First-principles data

Y3Mg3RhAl2 in #189 by r2SCAN → mean Bader charge (Y) 1.48 e, mean Bader charge (Mg) 1.35 e, mean Bader charge (Rh) -3.53 e, mean Bader charge (Al) -2.49 e
Ca2PtAg in Fm-3m by r2SCAN → volume 22.5 Å³/atom
TlRhF5 in #15 by HSE06 → sizes of the largest moments within atomic spheres (Rh) 0.58 μB
CuTeSCl in P21/c by r²SCAN+rVV10 → quadrupole coupling size (Cl) 13.2 MHz, highest NQR line (Cl) 7.24 MHz
AgCuGa2Se4 in #82 by r2SCAN → bulk over shear modulus 2.64, longitudinal sound speed 4.14 km/s, transverse sound speed 2.08 km/s, mean sound speed 2.33 km/s, Debye temperature 243 K, minimum lattice thermal conductivity 0.57 W/(m K)
CrN in #109 by r2SCAN → mean Bader basin volume (Cr) 7.7 Å³, mean Bader basin volume (N) 8.8 Å³
Ba7Bi4O in C2/m by r²SCAN+rVV10 shifted to the HSE06 gap → refractive index at 589 nm (nearly perpendicular to the ab plane) 3.17, refractive index at 589 nm (along b) 3.22, refractive index at 589 nm (at 5° from a) 3.85
Ti2RhZn in #123 by r2SCAN → permittivity at 633 nm (ε1) -5.8, permittivity at 633 nm (ε2) 21
TiPtP in #189 by r2SCAN → mean Bader basin volume (Ti) 9.9 Å³, mean Bader basin volume (Pt) 18.6 Å³, mean Bader basin volume (P) 15.2 Å³
BaIn2Te4 in #66 by r²SCAN+rVV10 → band centre from the valence band top (filled shells, Te 5s) -10.22 eV, electrons per atom (filled shells, Te 5p) 4.6, band centre from the valence band top (filled shells, Te 5p) -1.57 eV
KNaWBr6 in #163 by r²SCAN+U+rVV10 → electron effective mass 2.10 m_e
Sc3Ru2Ag in #123 by r2SCAN → width of hyperbolic range 0.00 eV, mean interband ε2 from 800 to 2500 nm 32
ZrTeSe4 in #12 by r²SCAN+rVV10 → energy above hull 65 meV/atom, cohesive energy 3.98 eV/atom, density 5.51 g/cm³, formation energy with spin-orbit coupling -0.763 eV/atom
Sr2YFe3O8 in P4/mmm by r²SCAN+U shifted to the HSE06 gap → calculated onset above band gap 0.88 eV, onset of direct absorption at 10 per μm 4.13 eV, direct absorption at 589 nm 0.00 per μm, efficiency of an ideal solar cell 0.5 μm thick by direct absorption 1.6 %
MgPd5Au6 in Immm by r2SCAN → interband ε2 (3 eV) 11, interband ε2 (5 eV) 5.0
CrMn2Ru in #123 by r2SCAN → field gradient Vzz (Cr) 3.64 ×10²¹ V/m², field gradient's asymmetry (Cr) 0.00, quadrupole coupling size (Cr) 13.2 MHz, highest NQR line (Cr) 6.60 MHz, field gradient Vzz (Mn) 3.87 ×10²¹ V/m², field gradient's asymmetry (Mn) 0.70
Ir2Zn in #164 by r2SCAN → electrons per atom (filled shells, Ir 5d) 8.0, band centre from the Fermi level (filled shells, Ir 5d) -3.53 eV, electrons per atom (filled shells, Zn 3d) 10, band centre from the Fermi level (filled shells, Zn 3d) -7.46 eV
Y2Au3Al4Ge in #115 by r2SCAN → wavelength (dip in reflectance) 630 nm, reflectance (dip in reflectance) 49 %
Sc2Co3Ga5 in Ibam by r2SCAN → electrons per atom (filled shells, Ga 4p) 2.4, band centre from the Fermi level (filled shells, Ga 4p) -3.43 eV
Pb3O(OH)2I2 in #12 by r²SCAN with spin–orbit coupling → valence spin splitting 0.00 meV, valence spin splitting coefficient α 0.00 eV Å, conduction spin splitting 0.00 meV, conduction spin splitting coefficient α 0.00 eV Å
La2Mg4NiAu in #38 by r2SCAN → width of hyperbolic range 0.00 eV, mean interband ε2 from 800 to 2500 nm 35
Sr3BiN in #194 by r²SCAN+rVV10 → volume 29.1 Å³/atom
C6H6O5S in #14 by r²SCAN+rVV10 → nearest neighbours (H–O) 1.00 Å, nearest neighbours (C–H) 1.08 Å, nearest neighbours (C–O) 1.22 Å, nearest neighbours (O–S) 1.51 Å
V5Cr4Rh in #123 by r2SCAN → nearest neighbours (V–Cr) 2.50 Å, nearest neighbours (V–Rh) 2.63 Å
BaCaPb2Cl8 in #47 by r²SCAN shifted to the HSE06 gap with spin–orbit coupling → refractive index at 589 nm (along a) 2.01, refractive index at 589 nm (along b) 2.02, refractive index at 589 nm (along c) 2.01
SnSbF5 in #57 by r²SCAN+rVV10 → electron mass (along a) 1.3 m_e, electron mass (along b) 1.4 m_e, electron mass (along c) 1.5 m_e
Ca2BiAs2 in #127 by r²SCAN+rVV10 → wavelength (dip in reflectance) 570 nm, reflectance (dip in reflectance) 45 %
CsNaRu2O8 in C2/m by r2SCAN → mean spins with what they induce (Ru) 1 μB
RbInVCl6 in #163 by r²SCAN+U+rVV10 → hole mass (in the ab plane) 37 m_e
C16H12N2O4PbS in #2 by r²SCAN+rVV10 → shear modulus 7.8 GPa, Young's modulus 20.5 GPa, Poisson ratio 0.32, density 2.47 g/cm³, hydrostatic bulk modulus 17.6 GPa, universal anisotropy index 1.9
YAuSnSe3 in #62 by r²SCAN+rVV10 → formation energy -1.06 eV/atom
pre-perovskite PbTiO3 in #87 by r2SCAN → bulk modulus 68 GPa [expt.: PbTiO3 (P4mm): bulk modulus 81.56 GPa]